Computed values

ordered Sn0.5Si0.5O2 in Cmmm | DFT-LDA | electron effective mass: 0.28 m_0
ordered Sn0.25Si0.75O2 in Cmmm | r2SCAN meta-GGA | electron effective mass: 0.37 m_0
CsPbCl2Br in P4/mmm | PBEsol+D3(BJ) | electron effective mass: 0.19 m_0
ordered CdS0.5Se0.5 in Cm, sheared by +4.5% between the [100] and [010] axes | r2SCAN meta-GGA | electron effective mass: 0.12 m_0
ordered HgCl0.5I0.5 in I4mm | r²SCAN+D3(BJ) | electron effective mass: 0.34 m_0
Zn4GeSiO8 in I-4 | r2SCAN meta-GGA | electron effective mass: 0.32 m_0
MgAl2S2Se2 in R-3m, -1.6% equibiaxial strain in (0001) | PBE+D3(BJ) | electron effective mass: 0.43 m_0
K4InTaCl12 in R-3m | GGA-PBEsol (remark: doubtful) | electron effective mass: 1.81 m_0
wolframite-type ScNbO4, +2% biaxial strain parallel to (001), zero out-of-plane strain | GGA-PBEsol | electron effective mass: 1.63 m_0
TiBi2S6 in Fdd2 | GGA-PBE (remark: doubtful) | electron effective mass: 0.80 m_0
Sb2Se2Te, 2D form, in-plane εxx = εyy = +0.75% | r2SCAN meta-GGA | electron effective mass: 0.14 m_0
tetragonal PbTiO3 in P4mm, under uniaxial strain of -1.5% in the [001] direction | GLLB-SC (remark: doubtful) | electron effective mass: 1.01 m_0
Na6LiCuS4 in C2/m | revPBE | electron effective mass: 0.37 m_0
BaPbSn2O6 in P4/mmm | PBE+U | electron effective mass: 0.23 m_0
Al2B3N3P2 in Cm, at 5 GPa | rVV10 | electron effective mass: 0.46 m_0
ordered Ge1.5Si1.5N4 in R-3m | WC | electron effective mass: 0.32 m_0
Mg2HgO3 in Immm | GGA-PBEsol (remark: doubtful: the gap is so narrow that the bands may be inverted) | electron effective mass: 0.19 m_0
CdInAlO4 in R3m | revPBE+D3 | electron effective mass: 0.23 m_0
4H-SiC in P63mc | GGA-PBE | electron effective mass: 0.36 m_0 [experiment: electron mass = 0.36 m_e (4H, conductivity)]
Na2CaSiO4 in I-42m | GGA-PBEsol | electron effective mass: 0.45 m_0
Pb2O3 in P21/c | LAK (remark: doubtful) | electron effective mass: 1.46 m_0
WMoS4 in R3m | mBJ | electron effective mass: 0.75 m_0
SnWO5 in Cc, at 6 GPa | r2SCAN meta-GGA (remark: doubtful) | electron effective mass: 1.39 m_0
H4NF in P63mc, +1% equibiaxial strain in (0001) | DFT-LDA | electron effective mass: 0.62 m_0
In2GeSiO7 in Cm, -2.25% biaxial strain in the (001) plane | DFT-LDA | electron effective mass: 0.30 m_0
AlBN2 in P3m1 | rev-vdW-DF2 | electron effective mass: 0.51 m_0
LaBiAl2O6 in I-42m, under uniaxial strain of -0.5% in the [001] direction | r2SCAN meta-GGA | electron effective mass: 0.31 m_0
Sc5InN6 in Cmmm, +1.5% equibiaxial strain in (100) | optB88-vdW | electron effective mass: 0.29 m_0
NaOH in R3m, sheared by +2.25% between the [0001] and [11-20] axes | GGA-PBEsol | electron effective mass: 0.43 m_0
Li2HfWO6 in R3 | PW91 (remark: doubtful) | electron effective mass: 1.23 m_0
brannerite-type CdV2O6 in C2/m, +3% equibiaxial strain in (010) | revPBE | electron effective mass: 1.68 m_0
wurtzite GaP, +1.5% equibiaxial strain in (0001) | r2SCAN meta-GGA | electron effective mass: 0.18 m_0 [experiment: unstrained GaP (zincblende, F-43m): electron mass = 0.34 m_e]